Computed values

Task: estimate the r²SCAN result for an O atom (bonded to 1 Ga and 2 Zn; to 1 Ga and 3 Zn without the defect; 2.61 Å from the defect) at an O vacancy holding one H (charge -1; as H on metal; the missing O was bonded to 1 Ga and 3 Zn; nearest metals Zn at 1.6 Å, Zn at 2.2 Å, Zn at 2.2 Å, Ga at 2.3 Å and Zn at 3.3 Å) in amorphous gallium-zinc oxide (1:5 Ga:Zn) (remark: not checked against measurements; a learned potential made the glass; it may ionize in a larger cell; metals trap two of the electrons, and in HSE06 such forms are almost never as stable as charge +1; without the cell's charged background, about 0.2 eV higher per unit of positive charge; with the core hole its sign may differ).
Answer: initial-state O 1s binding-energy shift (relative to its element's mean in the defect-free film) -0.42 eV and initial-state O 1s binding-energy shift (relative to the same atom without the defect) -0.69 eV

Task: estimate the r²SCAN result for a Ga atom (bonded to 5 O; 2.71 Å from the defect) at interstitial H (charge -1; as a hydroxyl; nearest metals Ga at 2.4 Å, Ga at 2.6 Å, Zn at 2.6 Å, Ga at 2.7 Å and Zn at 2.9 Å) in amorphous gallium-zinc oxide (5:1 Ga:Zn) (remark: not checked against measurements; a learned potential made the glass; metals trap two of the electrons; includes a lasting rearrangement of the glass; without the cell's charged background, about 0.2 eV higher per unit of positive charge; with the core hole its sign may differ).
Answer: initial-state Ga 1s binding-energy shift (relative to its element's mean in the defect-free film) 0.17 eV and initial-state Ga 1s binding-energy shift (relative to the same atom without the defect) 0.29 eV

Task: estimate the DFT-LDA result for monoclinic (P21/c) ZrO2 with Nd on 6.25% of the cation sites and compensating vacancies on 1.56% of the O sites (clamped to the polar phase's (001) plane at 0% biaxial strain, in its own lowest orientation, one quasi-random Zr30Nd2O63 cell) (remark: not checked against measurements).
Answer: mean static permittivity (at fixed strain) 19.7, static permittivity normal to the film (at fixed strain, with its long axis along the film's normal and its twofold axis in the film's plane) 16.4, mean optical permittivity 5.27, lowest principal static permittivity (at fixed strain) 16.3, middle principal static permittivity (at fixed strain) 20.7 and highest principal static permittivity (at fixed strain) 22.0

Q: What does HSE give for interstitial H near the interface of Si3N4 on Si(111) (0.9 Å into the amorphous Si3N4 from interface 1, bonded to 1 N at charge +1, bonded to 1 N at charge -1) (remark: one site in one model; one charge is only metastable; the H stays a proton, with its electrons on the stack's own atoms; this method missed its lab check)?
A: The transition level above valence band of amorphous Si3N4 (+1/-1) is 2.94 eV and the transition level below conduction band of amorphous Si3N4 (+1/-1) is 1.50 eV.

Task: estimate the LAK on r2SCAN geometries result for an O atom (bonded to 2 In and 1 Zn; to 2 In and 2 Zn without the defect; 3.46 Å from the defect) at interstitial H (charge -1; as a hydroxyl; nearest metals Zn at 2.4 Å, In at 2.5 Å, Zn at 2.6 Å, In at 2.8 Å and In at 3.1 Å) in amorphous indium-zinc oxide (2:1 In:Zn) (remark: such values missed their lab check; a learned potential made the glass; metals trap two of the electrons, and in HSE06 such forms are almost never as stable as charge +1; includes a lasting rearrangement of the glass).
Answer: quadrupole coupling C_Q of ¹⁷O 3.73 MHz

Q: What does LAK on r2SCAN geometries give for an O atom (bonded to 2 In and 2 Zn; to 1 In and 3 Zn without the defect; 3.72 Å from the defect) at interstitial H (charge +1; as a hydroxyl; nearest metals Zn at 2.3 Å, In at 2.7 Å, Zn at 2.8 Å, In at 2.9 Å and Zn at 3.0 Å) in amorphous indium-zinc oxide (1:2 In:Zn) (remark: such values missed their lab check; a learned potential made the glass; includes a lasting rearrangement of the glass)?
A: The quadrupole coupling C_Q of ¹⁷O is 3.79 MHz.

Task: estimate the HSE result for a nearest-neighbor P_Si–F_O pair in hafnium silicate in I41/amd (charge -1, spin 1/2, about C1 symmetry, nucleus: O with 1 Si at 1.66 Å and 2 Hf at 2.07 to 2.28 Å, 2.87 Å from the atom with the most spin) (remark: this charge is never the stable one).
Answer: isotropic ¹⁷O hyperfine coupling a -12.8 MHz, axial ¹⁷O hyperfine coupling b (A∥ = a + 2b) -1.91 MHz, quadrupole coupling eQVzz/h of ¹⁷O 3.24 MHz, field-gradient asymmetry η 0.81, net spin on the atom (in its Voronoi cell) 0.015 electrons and net s spin on the atom (in its PAW sphere) 0.001 electrons

Q: What does harmonic transition-state theory on RPBE//rev-vdW-DF2 give for the surface reaction CH3OH_ads → CH2OH_ads + H_ads on Rh(111) with 3.0 × 10¹⁴ cm⁻² of preadsorbed PF3 (surface cell area 1.01 nm²)?
A: The log10 of the forward rate constant in s⁻¹ (200 °C) is 4.6, the log10 of the forward rate constant in s⁻¹ (300 °C) is 6.0, the log10 of the forward rate constant in s⁻¹ (400 °C) is 7.0 and the log10 of the backward rate constant in s⁻¹ (300 °C, per site at unit coverages) is 7.0.

Task: estimate the r2SCAN+rVV10 result for Ag/Cu(111) (single adatom, 1.5% biaxial tensile strain).
Answer: distance to the nearest Cu atom (at its lowest site) 2.54 Å, height above the clean surface's outermost atom (at its lowest site) 2.03 Å, Bader charge (at its lowest site) 0.01 e, magnitude of its Hirshfeld spin moment (at its lowest site) 0.00 μB and energy in the hcp hollow less that in the fcc hollow 0.009 eV

Q: What does r2SCAN+rVV10 give for Ag(111) slab, initially bare, with Br surface coverage of 1.2 atoms per square nanometre (0.86 nm² surface cell) (remark: from a provisional projection)?
A: The mean ICOHP of the intact back bonds to Ag before the modification (surface Ag bonded to 1 Br of the added atoms) is -0.62 eV and the mean ICOHP of the intact back bonds to Ag after the modification (surface Ag bonded to 1 Br of the added atoms) is -0.58 eV.

Q: What does ωB97M-V//r2SCAN+rVV10 give for the etch step *HfF + HF(g) → *HfF-F + H (on 1 O), where F is shared with Hf (HF splitting its H-F bond; once the site has reacted with 1 HF) on m-HfO2(-111), clean surface (1.31 nm² surface cell) (remark: not checked against measurements)?
A: The adsorption energy before reaction (negative if bound) is -1.21 eV and the reaction energy (from the separated reactants to the product) is -1.46 eV.

Task: estimate the B2GP-PLYP-D3(BJ)//ωB97X-D3(BJ) result for the gas-phase dissociation CrO2(NMe2)2 → CrO(NMe2)2 + O (remark: not checked against measurements; the double hybrid and the other functionals disagree; spin-contaminated).
Answer: bond dissociation energy at 0 K 6.77 eV